MgZr3 (Pm-3m), (100) slab / DFT (r2SCAN) / H2 adsorption energy ΔE_ads in the molecular state from r2SCAN: -0.53 eV
CuNi2Te4 (Fd-3m) / DFT (r2SCAN) / formation energy per atom: -0.19 eV per atom
CaCu3S3 (R-3) / DFT (r2SCAN) / V/N: 17.9 Å³/atom
yavapaiite-type BaGe(PO4)2, start: r²SCAN / GW (G₀W₀@r2SCAN) / calculated bandgap: 7.99 eV
Rb2CaH4 (I4/mmm) / DFT (r2SCAN) / density ρ: 2.41 g/cm³ / energy relative to competing phases: 3 meV atom⁻¹ / cohesive energy Ec: 2.28 eV per atom
Fe3Pd8 (C2/m), (112) slab / DFT (r2SCAN) / workfunction: 4.65 eV
9R-BaMnO3 (R-3m) / DFT (r2SCAN) / modulus of elasticity in shear: 69 GPa / Young's modulus: 173 GPa
ZrAu3 (Pmmn) / r2SCAN+rVV10 / bulk elastic modulus: 168 GPa